Computed values

Compound & Case & Functional & Remark & ¹⁷O NMR quadrupolar coupling parameter C_Q [MHz] \\
\hline
a-InGaZnO$_{4}$ (cooling rate 3 K/ps) & O atom (bonded to 1 In, 1 Ga and 1 Zn at 1.83 to 2.10 Å), quenched, defect-free, sample ID 4 & LAK on r²SCAN geometries & such values missed their lab check; a learned potential made the glass & 3.16 \\